DFT results

DFT-PBEsol gives hexagonal Ti5 Zn1 (space group P-6m2) an intrinsic resistivity at 300 K of 64.1 μΩ·cm.
DFT-r2SCAN gives tetragonal ordered Hf0.5Ti0.5Al3 (space group P4/mmm) an intrinsic resistivity at 300 K of 10.3 μΩ·cm.
DFT-PBEsol predicts that Mo3As (space group Pm-3n) (on the lattice of Nb3As) has an intrinsic resistivity at 300 K of 44.6 μΩ·cm.
DFT-r2SCAN predicts that trigonal Cu2 Mo1 Ti3 (space group P-3m1) has an intrinsic resistivity at 300 K of 43.7 μΩ·cm.
DFT-PBEsol predicts that tetragonal Ag1 Ni1 Ti2 (space group P4/mmm) has an intrinsic resistivity at 300 K of 25.0 μΩ·cm.
DFT-r2SCAN predicts that orthorhombic Pt2 Ta1 (space group Cmcm) has an intrinsic resistivity at 300 K of 22.7 μΩ·cm.
DFT-PBEsol gives cubic Cu2 In1 Y1 (space group Fm-3m) (using the HfCu2In cell parameters) an intrinsic resistivity at 300 K of 11.6 μΩ·cm.
DFT-PBEsol gives orthorhombic Ir3 Mo1 Ru3 W1 (space group Amm2) an intrinsic resistivity at 300 K of 11.5 μΩ·cm.